Simulation summary

- Zn2SiS4 in C2221: r2SCAN meta-GGA mean atomic volume 20.9 Å³/atom
- C15 ScAl2: r2SCAN meta-GGA mean atomic volume 18.0 Å³/atom
- Sr4Zr2GeSiO12 in R-3: r2SCAN meta-GGA mean atomic volume 12.1 Å³/atom
- ScRu2Ga in P4/mmm: r2SCAN meta-GGA mean atomic volume 14.7 Å³/atom